Compound & Space group & Functional & Colour parameter L* & Color coordinate a* & CIELAB b* & CIELAB chroma \\
\hline
tetragonal Al5Co2PdTi2 & P4/mbm, #127 & r2SCAN & 78 & 0.00 & 7 & 7 \\
hexagonal In5Zn & P-6m2, #187 & r2SCAN & 97 & 0.00 & 0.00 & 0.00 \\
orthorhombic CaGaPdY & Amm2, #38 & r2SCAN & 81 & -3 & 6 & 6 \\
InGa2Al2 & P4/mbm & r2SCAN & 97 & 0.00 & 0.00 & 0.00 \\
NpIn3 & Pm-3m & r2SCAN & 86 & -1 & 5 & 5 \\
orthorhombic Dy3Ga9Pt2 & Immm, #71 & r2SCAN & 80 & 1 & 0.00 & 1 \\
monoclinic NiRhSc4 & C2/c, #15 & r2SCAN & 73 & 4 & 2 & 5 \\
tetragonal SbScZr & I4/mmm, #139 & r2SCAN & 71 & 6 & 2 & 7 \\
hexagonal Pb3Th5 & P6_3/mcm, #193 & r2SCAN & 79 & 0.00 & 3 & 3 \\
orthorhombic CuGa4Mg2Ni & Amm2, #38 & r2SCAN & 81 & -1 & -2 & 2 \\
EuRuRhGe2 & I-4m2 & r2SCAN & 74 & 0.00 & 3 & 3 \\
orthorhombic Pt3Sr2 & Immm, #71 & r2SCAN & 70 & 5 & 0.00 & 5 \\
cubic CoRuVZn & F-43m, #216 & r2SCAN & 84 & 1 & -3 & 3 \\
Pd3Pt4In & I4/mmm & r2SCAN & 87 & 1 & 4 & 4 \\
orthorhombic C3Hf2Zr & Pnma, #62 & r2SCAN & 72 & 1 & 4 & 4 \\
monoclinic P4Se3Y8 & C2/m, #12 & r2SCAN & 53 & -1 & -6 & 7 \\